## tetragonal aluminum orthophosphate (No. 82)
HSE06@PBE results
theoretical bandgap: 7.6 eV
experimental value: AlPO4 (phase not stated): optical gap = 8.1 eV

## Nb1 S2 Se2 W1, neutral tungsten vacancy (V_W) in a sheet, periodic cell with 36 atoms
PBEsol results
height difference Δz between the highest and lowest atoms: 3.523 angstrom
average nearest-neighbor outward relaxation at the defect site: 0.005 angstrom
largest displacement magnitude among host-lattice atoms: 0.275 angstrom

## B1 yttrium monoarsenide, neutral yttrium vacancy (V_Y), 32-site supercell, μ_Y at the Y-rich limit
PBEsol results
ΔEf: 6.4 eV

## Al2O3 (Pbcn), (010) surface, 4.8 Å film
optB88-vdW results
remark: doubtful: it includes the strain energy of another functional's geometry
surface formation energy: 2.2 J/m2
experimental value: Al2O3 (phase not stated): mean surface energy = 0.9 J/m²

## trigonal tellurium (No. 152), (0001) surface, film thickness 9.9 Å
r2SCAN results
surface formation energy: 0.4 J/m2

## Sc2PdCdZn2 (Amm2)
PBEsol results
remark: doubtful: the average over energy may be far from the value at the Fermi level itself, and can even change the other way
density of states within about 0.4 eV of the Fermi energy: 0.807 states/eV per atom

## trigonal Co1 Ni2 Si6 (No. 164), arsenic-on-silicon substitution (As_Si) (next to 3 Co, 1 Ni and 6 Si), 1 of 24 replaced
PBEsol results
density of states within about 0.4 eV of the Fermi energy: 0.234 states/eV per atom

## orthorhombic Co1 Mn1 Si1 (No. 62), (001) surface, film thickness 6.8 Å
PBE results
density of states within about 0.2 eV of the Fermi energy: 0.829 states/eV per atom
spin polarization P close to the Fermi level: -56.53 %
largest single-site spin moment (m_max): 3.630 μ_B

## MgZnSi2O6 (R3), neutral Mg vacancy, 40-atom cell
PBEsol results
net spin magnetic moment per cell: 2 μ_B
largest single-site spin moment (m_max): 0.146 μ_B

## cubic elemental iron (No. 225), (001) surface, film thickness 18.7 Å
r²SCAN+rVV10 results
remark: doubtful
density of states within about 0.2 eV of the Fermi energy: 1.814 states/eV per atom

## triclinic Mo1 Re1 S2 Se2 (No. 1)
PBE+D3(BJ) results
remark: doubtful: the cell's symmetry or starting geometry may have kept it from a lower structure
density of states within about 0.4 eV of the Fermi energy: 0.405 states/eV per atom

## α-trisilicon tetranitride (No. 159), sulfur-on-nitrogen substitution (S_N) (site 3 of 4), 1 of 16 replaced
SCAN results
net spin magnetic moment per cell: 1 μ_B
largest single-site spin moment (m_max): 0.190 μ_B

## tetragonal Sn1 Te2 Zn1 (No. 123)
PBEsol results
compression modulus: 53 GPa

## Fe7Ru (Im-3m), neutral Fe vacancy (next to 8 Fe), 32-atom cell, Ru-rich
PBEsol results
ΔEf: 2.5 eV

## monoclinic ordered In₀.₂₅Ga₀.₇₅Se (No. 8), 2D form, 2 ML
PET-OMat-S+D3(BJ) (machine-learned potential) results
cleavage energy Ecl: 0.3 J/m2

## monoclinic Al4 Os1 Ru1 (No. 12), (100) surface, film thickness 16.7 Å
HSE06 results
theoretical bandgap: 0.0 eV

## ZrTiO4 (C2/m)
PET-OMAD-S (machine-learned potential) results
V/N: 13 Å³ per atom

## tetragonal La1 Sb1 Sc1 (No. 139)
PBEsol results
formation energy from the elements: -0.9 eV/atom

## Mo3 S5 Se1, 2D form
PBEsol results
lattice parameter a: 5.473 angstrom
height difference Δz between the highest and lowest atoms: 3.277 angstrom

## Na3SbSeS3 (R3m)
PBE results
remark: doubtful
electron effective mass m*: 0.79 mₑ

## rhombohedral Al1 Bi2 Fe1 O6 (No. 146), germanium-on-aluminum substitution (Ge_Al), 1 of 4 replaced
LDA results
remark: doubtful: it includes the strain energy of another functional's geometry
substitution energy E_sub: 4.0 eV

## monoclinic ordered Hf₀.₅Zr₀.₅O₂ (No. 7), neutral antisite hafnium on the zirconium sublattice (Hf_Zr), periodic cell with 24 atoms
r2SCAN results
average nearest-neighbor outward relaxation at the defect site: -0.017 angstrom
largest displacement magnitude among host-lattice atoms: 0.025 angstrom

## rock-salt titanium mononitride, (110) surface, film thickness 5.9 Å
vdW-DF results
density of states within about 0.2 eV of the Fermi energy: 0.497 states/eV per atom

## trigonal ordered Ga₀.₇₅Al₀.₂₅As (No. 156), (112̄0) surface, film thickness 6.0 Å
WC results
electron affinity χ: 4.5 eV